Simulation summary

Formula	Space group	Case	Functional	Remark	Result
Ru(0001) (clean surface)	-	Ta atom (bonded to 4 N, and to Ru of the surface) of intact adsorbed Ta(NtBu)(NEt2)3, coverage 0.63 per nm²	RPBE ΔSCF on r²SCAN+rVV10 geometries	not checked against measurements; less sure for a transition metal in a compound	core-level Ta 4f7/2 binding-energy shift (relative to Ta bonded to 4 N in gaseous Ta(NtBu)(NEt2)3, after adding the adsorbate-free surface's work function) -0.29 eV
otherwise H-terminated Si(001)(2×1) capped by a single Ge layer	-	band of the symmetric Ge-Si stretch of Si bonded to two Ge (one mode per cell) at the reacting site after the step SiH2* → Si* + H2(g) (bridging the two atoms of one dimer (Ge and Ge)), 2.4 nm² cell	PBEsol	the product may have lower forms	ω_harm 383 cm⁻¹
gas-phase silylation reaction MoBr4 + SiH2Cl2 → Mo(SiHCl2)Br3 + HBr	-	-	transition-state theory with Eckart tunneling on ωB97M-V//ωB97X-D3(BJ) (ωB97X-V for some structures)	not checked against measurements	high-pressure-limit log₁₀(reaction efficiency per collision) at 100 °C -23.9; high-pressure-limit log₁₀(reaction efficiency per collision) at 200 °C -19.8; high-pressure-limit log₁₀(reaction efficiency per collision) at 300 °C -17.1; high-pressure-limit log₁₀(reaction efficiency per collision) at 400 °C -15.2
amorphous indium gallium oxide with an atomic In:Ga ratio of 1:1	-	Ga atom (neighbours O at 1.81, 1.86 and 1.91 Å; H at 1.54 Å; nearest metal Ga at 2.95 Å; 1.54 Å from the defect) at an O vacancy with one H 3.2 Å away (charge -1; as H on metal; the missing O was bonded to 1 In and 2 Ga; the metals nearest to the vacant site are In at 1.7 Å, Ga at 1.7 Å, Ga at 2.2 Å, Ga at 2.6 Å and Ga at 3.5 Å)	r²SCAN	not checked against measurements; a learned potential made the glass; metals trap two of the electrons, and in HSE06 such forms are almost never as stable as charge +1; includes a lasting rearrangement of the glass; without the cell's charged background, about 0.2 eV higher per unit of positive charge; with the core hole its sign may differ	initial-state contribution to the Ga 1s binding energy shift from the average over Ga atoms in the defect-free film -0.19 eV; initial-state gallium 1s core-electron binding energy minus that of the same atom without the defect 0.08 eV
atomic F adsorbed on Ru/Si-terminated CsCl-type RuSi(110) precovered with 4.1 F per nm²	-	0.97 nm² cell	RPBE//rev-vdW-DF2	the same calculation in rev-vdW-DF2 missed its lab check on clean surfaces	adsorption energy E_ads (negative = bound) -4.08 eV; shift in adsorption energy vs. the clean surface (positive if weaker) 0.22 eV
the aqueous cleavage of the Hf-O bond of Hf(OH)F2-OHf(OH)3 (a cluster model of HfO2) by acid hydrolysis with H3O⁺	-	3 further explicit waters, etchant at 1 mol/L, hydrolysis	LC-ωPBE-D3(BJ)/SMD//B3LYP-D4	this method missed its lab check; the change with temperature is unreliable; the metal has fewer neighbors than in many solids, so may react far more easily than its film; the metal may hold too few waters; ωB97M-V's barriers on metals are below measured ones; forms with a further bridge, which can be much lower, were left out	per-bond log10 TST rate (rate in s⁻¹) for 1 M etchant at T = 80 °C 2.5; per-bond log10 TST rate (rate in s⁻¹) for 1 M etchant at T = 160 °C 4.4
TiN	Fm-3m, no. 225	ordered alloy with manganese at a site fraction x = 1/8 on the titanium sublattice, neutral Ti7MnN8 cell of symmetry Fm-3m, in tension along [100], other stresses relaxed	PBEsol	-	true tensile stress at 15% strain 30.0 GPa; true tensile stress at 16.2% strain 30.2 GPa; true tensile stress at 17.5% strain 30.0 GPa; true tensile stress at 20% strain 29.3 GPa
monoclinic ZrO2	P21/c	As on O's site, on the O site with 3 Zr neighbours at a mean 2.09 Å, net spin 1 μB at charge +2 and 0 μB at charge +1	r²SCAN	it has rearranged away from the named sites; one charge is never the lowest (negative U); other motions may carry the capture; the host also self-traps holes; such barriers missed their lab check, and real ones can be far lower	Marcus barrier height for hole trapping at the defect with charge +1 0.38 eV
4-atom Sn cluster on the bare GaAs(110) surface	-	lowest form found, unreacted with the surface	PBEsol	the same calculation in r2SCAN+rVV10 missed its lab check; the flat form isn't level	binding energy per atom relative to isolated adatoms (positive = bound) 0.33 eV; E_detach (one atom to an isolated adatom) 0.62 eV; ΔE of fission into supported clusters of size 2 and 2 0.68 eV
excess oxygen atom in a-W39Si23N38	-	in one cell, at the highest saddle of the easiest endless path, with nearby atoms Si 1.70, Si 1.81, N 2.34 Å away	r²SCAN	a learned potential made the glass; no mode is imaginary here, as the unstable one also moves the host	lowest of the three local vibrational mode (LVM) frequencies of O in the frozen host 266 cm⁻¹; ν2 of O (fixed host, ν1 ≤ ν2 ≤ ν3) 532 cm⁻¹; vibrational frequency ν_max of O (highest of 3 modes, fixed host) 645 cm⁻¹
a-InGaZnO4 (6.9 OH/nm²)	-	band of the skeletal bend at SiH2 bonded to N and O (mixed with the skeletal bend at C bonded to three C and N; rock of CH3 bonded to C; one mode per cell) at the reacting site before the step O-SiH2(NHtBu)* + H2O → O-SiH2(OH)* + tBuNH2 (earlier: SiH2(NHtBu)2 binds at O-H and loses NHtBu as tBuNH2), 1.2 nm² cell	rev-vdW-DF2	such values missed their lab check in r2SCAN+rVV10; one small patch, and a learned potential made the glass	ω_harm 495 cm⁻¹
MeOH adsorbed on chlorinated α-Al2O3(0001), with 5.1 terminal Cl and 5.1 bridging OH per nm²	-	coverage 0.73 per nm², intact	ωB97M-V//r²SCAN+rVV10	not checked against measurements	adsorption energy (negative if bound) -1.00 eV
4H-SiC (P63mc) with Se on 2.78% of the C sites (1.3×10²¹ cm⁻³)	-	periodic array of neutral dopants, site beside 4 Si (hexagonal), at the undoped r2SCAN lattice, site symmetry m, no spin-orbit coupling	TASK on r²SCAN geometries	not checked against measurements; another form is close in energy, and other methods may prefer it	calculated in-gap impurity band centroid above the valence band edge 2.11 eV; calculated bottom of the impurity band in the band gap, measured from the valence band maximum 1.84 eV; calculated E_max(in-gap impurity band) − Ev 2.36 eV; in-gap impurity band filling 100 %; Se-projected weight of the in-gap impurity band 3 %; contribution of the atoms neighboring Se to the in-gap impurity band 24 %
bare Cu(111)	-	surface Cu atom (bonded to 9 Cu, and to C and Co of the adsorbate; 0.1 Å above the adsorbate-free surface's top heavy atom; one of 2 alike) beside intact adsorbed Co(CO)3(NO), coverage 1.14 per nm²	r²SCAN ΔSCF on r²SCAN+rVV10 geometries	its lab check passed, but had no case like this	Cu 2p3/2 BE (vs. EF, one-point calibration to experiment) 932.68 eV; Cu 2p3/2 core-level shift with respect to the substrate line -0.13 eV; Cu 2p3/2 initial-state shift vs. the substrate line -0.20 eV; final-state (screening) contribution to the Cu 2p3/2 binding energy shift from the substrate line 0.07 eV
gaseous Zn(OEt)2	-	name: diethoxozinc	binary-encounter-Bethe (BEB) theory on G0W0 levels//ωB97X-D3(BJ)	not checked against measurements	peak position of the electron-impact ionization cross section 86 eV
an Al vacancy near the interface of pseudomorphic Al0.5Ga0.5N on GaN(0001)	-	1.0 Å into the Al0.5Ga0.5N from interface 2, the N face, (000-1), of GaN against Al0.5Ga0.5N, at a site bonded to 4 N	HISS	one site in one model; the same calculation in HSE06 missed its lab check	0/-1 CTL relative to the GaN VBM 1.54 eV; -1/-2 CTL relative to the GaN VBM 2.15 eV; -2/-3 CTL relative to the GaN VBM 2.55 eV
SiH4* → SiH3* + H* on Rh(211) precovered with 5.6 Cl/nm²	-	1.07 nm² cell	rev-vdW-DF2	not checked against measurements; an adsorbed state may be short-lived; only a state on top of the layer, and a chemisorbed one may have been missed; it may split as it lands	energy of reaction with all species adsorbed separately -2.29 eV
substitutional Se on the site of a threefold N with two Ga and one Al neighbours, near the SiO2/polar Al0.25Ga0.75N interface	-	1.1 Å into the Al0.25Ga0.75N from interface 2, the N face, (000-1), of Al0.25Ga0.75N against SiO2	TASK	one site in one model; shallow levels aren't counted; a charge that is stable in HSE06 wasn't tried in r2SCAN	stable charge state for EF from EV to EC in Al0.25Ga0.75N 0.00 e
HfO2	P42/nmc, no. 137	substitutional Li on the Hf site	r²SCAN with HSE06 band edges	not converged with the cell's size; such peaks were too low in GaN	PL peak position for radiative electron capture by the +2 charge state 3.10 eV
amorphous phase of In-Ga-Zn-O with 1:1:2 cation stoichiometry	-	Ga atom (neighbours O at 1.82, 1.82, 1.86 and 1.88 Å; nearest metal In at 2.95 Å), defect-free, quenched sample 7	HSE06 ΔSCF on r²SCAN geometries	not checked against measurements; a learned potential made the glass	Ga 2p chemical shift in binding energy, referenced to the average of all Ga sites in the defect-free film -0.14 eV
hafnon (HfSiO4)	-	substitutional N on the O site complexed with a vacant O site, in its lowest form at each charge	DD-r²SCAN	not checked against measurements	lowest eigenvalue of the elastic dipole tensor in charge state +1, with the Fermi level at the VBM (positive for lattice expansion) -2.1 eV; median eigenvalue of Pij for q = +1 and EF = Ev (positive = lattice expansion) 1.3 eV; largest principal value of the elastic dipole tensor in charge state +1 with the Fermi level at the VBM (positive for lattice expansion) 11.9 eV
reaction SiCl* → Cl* + Si* on Si-terminated tetragonal WSi2(112) precovered with 14.5 Si per nm²	-	1.24 nm² cell	harmonic transition-state theory on RPBE//rev-vdW-DF2	the surface itself rearranges; the search may have missed a lower arrangement of the layer	log10 of the site-normalized backward rate constant in s⁻¹ at unit coverages, 300 °C 1.5
wurtzite GaN	-	substitutional B on the Ga site complexed with substitutional Sc on the Ga site, charge +1, spin 1/2, about Cs symmetry, nucleus: Sc with 4 N at 2.05 to 2.16 Å, part of the defect, 3.17 Å from the atom with the most spin	HSE06	transition-metal guests' couplings missed their lab check	⁴⁵Sc isotropic hfc constant -0.86 MHz; axial ⁴⁵Sc HFC parameter b (A∥ = A_iso + 2b) 0.41 MHz
C3H4N2 binding to [Ru(C3H4N2)(H2O)5]²⁺ in water (giving [Ru(C3H4N2)2(H2O)4]²⁺ + H2O)	-	ligand, in any protonation state: imidazole	PBE0-D3(BJ)/SMD//B3LYP-D4 with 12 explicit outer waters	the same calculation in ωB97M-V/SMD missed its lab check; the method's mean absolute error on like measurements is 3.3 log units	log₁₀ K_bind (25 °C) 8.5
first transition state in the aqueous cleavage of the Si-N bond of Si(OH)3-N(SiH3)2 (a cluster model of silicon nitride) by water (helped by acetic acid)	-	3 further explicit waters, etchant at 1 mol/L, associative path; at this point: Si-O forms	ωB97M-V/SMD//B3LYP-D4	-	Wiberg bond index (WBI) for the Si-N bond to the departing group 0.50; IAO partial charge of the central Si 1.86 e; IAO-derived partial atomic charge on the N being displaced -1.11 e; Wiberg bond index of the forming Si–O bond 0.20
wurtzite AlN	P63mc	Sb on N's site, net spin 0 μB at charge +4 and 1 μB at charge +3, in a metastable form at charge +3	DD-r²SCAN	one charge is never the lowest (negative U); the spin is unsure; a lower electronic state was found; an unsure charge correction; such values missed their lab check	luminescence band width at 0 K for capture of an electron by the defect with charge +4 0.53 eV
the aqueous reaction NH2OH + SiH2(OH)(SbH2) → SiH2(OH)(ONH2) + SbH3	-	undissociated molecules at 1 mol/L in pure water, no explicit solvent	PBE0-D3(BJ)/SMD//B3LYP-D4	checked against only a few measurements	reaction free energy at 25 °C -56.2 kJ mol⁻¹
bare Ni(111)	-	ordered monolayer of the phosphonic acid C12H27O3P (R-PO(OH)2 → RPO3* + H2, R = dodecyl)	r²SCAN+rVV10 on rev-vdW-DF2 geometries	not checked against measurements; a small difference, which magnifies errors	differential reaction energy per molecule from 3.21 to 3.85 molecules/nm² (negative = favorable) 0.2 eV; differential reaction energy per molecule from 3.85 to 4.81 molecules/nm² (negative = favorable) -4.2 eV
Mo atom inserted into amorphous TeO2	-	charge +4, Fermi level at mid-gap, mean over cells' lowest sites	PBEsol on r²SCAN geometries	not checked against measurements; a learned potential made the glass	heat of solution relative to bulk Mo -1.09 eV; solution energy relative to a free Mo atom -8.21 eV
elementary step Si3H8* → SiH3SiHSiH3* + H* on the Si termination of tetragonal MoSi2(112) at 8.1 nm⁻² Cl precoverage	-	1.24 nm² cell	harmonic transition-state theory on RPBE//rev-vdW-DF2	the surface itself rearranges; the layer has a lower arrangement that the search missed; the layer rearranges into a higher form than its reference, and a lower one may exist; may include a further rebuilding of the surface; the reactant is unbound in this method, so this means little	log10 k_fwd (s⁻¹) at 200 °C -14.6; log10 k_fwd (s⁻¹) at 300 °C -10.0; log10 k_fwd (s⁻¹) at 400 °C -6.7
interstitial Zn near the interface of amorphous Al2O3 on amorphous InGaZn4O7	-	5.5 Å into the amorphous Al2O3 from interface 1, bonded to 4 O at charge +2	r²SCAN	one site in one model; shallow levels aren't counted; includes a wider rearrangement of the stack; the defect moves or rebonds away from this site	thermodynamically stable charge state for all Fermi levels in the gap of amorphous InGaZn4O7 2 e
perovskite SrHfO3 supercell of 8 formula units with 2 Hf replaced by Er and 1 O removed	-	lowest arrangement found, stress-free, space group Pm, pseudocubic axes a ≤ b ≤ c, single domain at 0 K and fixed strain	LDA	not checked against measurements	large-signal εr (E ∥ a, ±1 MV/cm) 30.8; a-axis polarisation induced by a field of 1 MV/cm 2.64 μC/cm2; dielectric energy density under a field of 1 MV/cm applied along a 1.32 J/cm³